- NbTa6Ti (Amm2): r2SCAN meta-GGA N_3d(EF) of Ti in states/(eV·Ti atom) 1.60, N_5d(EF) of Ta in states/(eV·Ta atom) 1.10, N_4d(EF) of Nb in states/(eV·Nb atom) 1.14
- Sr3In2Sn4 (C2/m): r2SCAN meta-GGA N_4d(EF) of Sr in states/(eV·Sr atom) 0.25, N_5s(EF) of In in states/(eV·In atom) 0.020, N_5p(EF) of In in states/(eV·In atom) 0.18, N_5s(EF) of Sn in states/(eV·Sn atom) 0.016, N_5p(EF) of Sn in states/(eV·Sn atom) 0.53
- Co3Fe (Imma): r2SCAN meta-GGA N_3d(EF) of Fe in states/(eV·Fe atom) 0.31, N_3d(EF) of Co in states/(eV·Co atom) 0.65
- CaHfBi2 (R-3m): r²SCAN+rVV10 N_3d(EF) of Ca in states/(eV·Ca atom) 0.12, N_5d(EF) of Hf in states/(eV·Hf atom) 0.37, N_6s(EF) of Bi in states/(eV·Bi atom) 0.002, N_6p(EF) of Bi in states/(eV·Bi atom) 0.12
- AuNi4N (C2/c): r2SCAN meta-GGA N_3d(EF) of Ni in states/(eV·Ni atom) 0.74, N_5d(EF) of Au in states/(eV·Au atom) 0.18, N_2p(EF) of N in states/(eV·N atom) 0.35
- MoLaB3 (P2_1/m): r2SCAN meta-GGA N_5d(EF) of La in states/(eV·La atom) 0.44, N_4f(EF) of La in states/(eV·La atom) 0.15, N_4d(EF) of Mo in states/(eV·Mo atom) 0.74, N_2p(EF) of B in states/(eV·B atom) 0.088
- ScCuZn3 (P21/m): r2SCAN meta-GGA N_3d(EF) of Sc in states/(eV·Sc atom) 0.82, N_3d(EF) of Cu in states/(eV·Cu atom) 0.062, N_3d(EF) of Zn in states/(eV·Zn atom) 0.009
- Cu2RhLa2 (C2/m): r2SCAN meta-GGA N_5d(EF) of La in states/(eV·La atom) 0.94, N_4f(EF) of La in states/(eV·La atom) 0.073, N_4d(EF) of Rh in states/(eV·Rh atom) 0.30, N_3d(EF) of Cu in states/(eV·Cu atom) 0.098
- Pt6CoFe3 (P2_1/m): r2SCAN meta-GGA N_3d(EF) of Fe in states/(eV·Fe atom) 0.70, N_3d(EF) of Co in states/(eV·Co atom) 0.54, N_5d(EF) of Pt in states/(eV·Pt atom) 0.26
- AlMgLaCa (F-43m): r2SCAN meta-GGA N_3d(EF) of Ca in states/(eV·Ca atom) 0.41, N_5d(EF) of La in states/(eV·La atom) 0.74, N_4f(EF) of La in states/(eV·La atom) 0.082, N_3p(EF) of Al in states/(eV·Al atom) 0.14
- AuAg2Ca (P2_1/c): r2SCAN meta-GGA N_3d(EF) of Ca in states/(eV·Ca atom) 0.36, N_4d(EF) of Ag in states/(eV·Ag atom) 0.030, N_5d(EF) of Au in states/(eV·Au atom) 0.049
- Y2CuAg (Fm-3m): r2SCAN meta-GGA N_4d(EF) of Y in states/(eV·Y atom) 0.74, N_3d(EF) of Cu in states/(eV·Cu atom) 0.089, N_4d(EF) of Ag in states/(eV·Ag atom) 0.057
- NiVP2 (Pnma): r2SCAN meta-GGA N_3d(EF) of V in states/(eV·V atom) 0.62, N_3d(EF) of Ni in states/(eV·Ni atom) 0.30, N_3p(EF) of P in states/(eV·P atom) 0.14
- GaIn8Pt3 (Pm-3m): r2SCAN meta-GGA N_5d(EF) of Pt in states/(eV·Pt atom) 0.17, N_5s(EF) of In in states/(eV·In atom) 0.083, N_5p(EF) of In in states/(eV·In atom) 0.29, N_4s(EF) of Ga in states/(eV·Ga atom) 0.032, N_4p(EF) of Ga in states/(eV·Ga atom) 0.33
- PbAu5K3 (Imma): r2SCAN meta-GGA N_5d(EF) of Au in states/(eV·Au atom) 0.043, N_6s(EF) of Pb in states/(eV·Pb atom) 0.077, N_6p(EF) of Pb in states/(eV·Pb atom) 0.45
- Mg5YCa2 (I4/mmm): r2SCAN meta-GGA N_3d(EF) of Ca in states/(eV·Ca atom) 0.84, N_4d(EF) of Y in states/(eV·Y atom) 1.70
- YFeGa5 (P4/mmm): r2SCAN meta-GGA N_4d(EF) of Y in states/(eV·Y atom) 0.29, N_3d(EF) of Fe in states/(eV·Fe atom) 0.49, N_4s(EF) of Ga in states/(eV·Ga atom) 0.028, N_4p(EF) of Ga in states/(eV·Ga atom) 0.15
- Ga6ZnAg5 (C2/m): r2SCAN meta-GGA N_4d(EF) of Ag in states/(eV·Ag atom) 0.063, N_3d(EF) of Zn in states/(eV·Zn atom) 0.010, N_4s(EF) of Ga in states/(eV·Ga atom) 0.11, N_4p(EF) of Ga in states/(eV·Ga atom) 0.35
- AlCuBa (Pnma): r2SCAN meta-GGA N_5d(EF) of Ba in states/(eV·Ba atom) 0.50, N_3d(EF) of Cu in states/(eV·Cu atom) 0.072, N_3p(EF) of Al in states/(eV·Al atom) 0.49
- SnInRh2Sr (P4/nmm): r2SCAN meta-GGA N_4d(EF) of Sr in states/(eV·Sr atom) 0.35, N_4d(EF) of Rh in states/(eV·Rh atom) 0.42, N_5s(EF) of In in states/(eV·In atom) 0.067, N_5p(EF) of In in states/(eV·In atom) 0.46, N_5s(EF) of Sn in states/(eV·Sn atom) 0.049, N_5p(EF) of Sn in states/(eV·Sn atom) 0.33
- Ba3CuAg (C2/m): r²SCAN+rVV10 N_5d(EF) of Ba in states/(eV·Ba atom) 0.97, N_3d(EF) of Cu in states/(eV·Cu atom) 0.047, N_4d(EF) of Ag in states/(eV·Ag atom) 0.023
- PtNi14Cr (P4/mmm): r2SCAN meta-GGA N_3d(EF) of Cr in states/(eV·Cr atom) 1.40, N_3d(EF) of Ni in states/(eV·Ni atom) 1.13, N_5d(EF) of Pt in states/(eV·Pt atom) 0.47
- CoRhPt2 (P4mm): r2SCAN meta-GGA N_3d(EF) of Co in states/(eV·Co atom) 0.90, N_4d(EF) of Rh in states/(eV·Rh atom) 0.93, N_5d(EF) of Pt in states/(eV·Pt atom) 0.62
- IrFeSr4O8 (Cmmm): r²SCAN+U N_4d(EF) of Sr in states/(eV·Sr atom) 0.065, N_3d(EF) of Fe in states/(eV·Fe atom) 0.12, N_5d(EF) of Ir in states/(eV·Ir atom) 2.67, N_2p(EF) of O in states/(eV·O atom) 0.29
- Ga2CaSi2 (P-3m1): r2SCAN meta-GGA N_3d(EF) of Ca in states/(eV·Ca atom) 0.11, N_4s(EF) of Ga in states/(eV·Ga atom) 0.072, N_4p(EF) of Ga in states/(eV·Ga atom) 0.061, N_3p(EF) of Si in states/(eV·Si atom) 0.14
- Al5Zn4Ag (C2/m): r2SCAN meta-GGA N_4d(EF) of Ag in states/(eV·Ag atom) 0.073, N_3d(EF) of Zn in states/(eV·Zn atom) 0.014, N_3p(EF) of Al in states/(eV·Al atom) 0.30
- SnNi6S2 (I4mm): r2SCAN meta-GGA N_3d(EF) of Ni in states/(eV·Ni atom) 0.61, N_5s(EF) of Sn in states/(eV·Sn atom) 0.022, N_5p(EF) of Sn in states/(eV·Sn atom) 0.26, N_3p(EF) of S in states/(eV·S atom) 0.36
- SnGa3In12 (Pmmm): r2SCAN meta-GGA N_5s(EF) of In in states/(eV·In atom) 0.13, N_5p(EF) of In in states/(eV·In atom) 0.28, N_4s(EF) of Ga in states/(eV·Ga atom) 0.11, N_4p(EF) of Ga in states/(eV·Ga atom) 0.33, N_5s(EF) of Sn in states/(eV·Sn atom) 0.086, N_5p(EF) of Sn in states/(eV·Sn atom) 0.45
- ZrBaSb2 (R-3m): r²SCAN+rVV10 N_5d(EF) of Ba in states/(eV·Ba atom) 0.17, N_4d(EF) of Zr in states/(eV·Zr atom) 0.28, N_5s(EF) of Sb in states/(eV·Sb atom) 0.002, N_5p(EF) of Sb in states/(eV·Sb atom) 0.14
- TaLa4N5 (I4): r2SCAN meta-GGA N_5d(EF) of La in states/(eV·La atom) 0.57, N_4f(EF) of La in states/(eV·La atom) 0.078, N_5d(EF) of Ta in states/(eV·Ta atom) 0.17, N_2p(EF) of N in states/(eV·N atom) 0.056
- BiSnLa4O (Cmcm): r²SCAN+rVV10 N_5d(EF) of La in states/(eV·La atom) 0.76, N_4f(EF) of La in states/(eV·La atom) 0.084, N_5s(EF) of Sn in states/(eV·Sn atom) 0.008, N_5p(EF) of Sn in states/(eV·Sn atom) 0.22, N_6s(EF) of Bi in states/(eV·Bi atom) 0.004, N_6p(EF) of Bi in states/(eV·Bi atom) 0.087
- V2MoMn (Fm-3m): r2SCAN meta-GGA N_3d(EF) of V in states/(eV·V atom) 0.47, N_4d(EF) of Mo in states/(eV·Mo atom) 0.21, N_3d(EF) of Mn in states/(eV·Mn atom) 0.31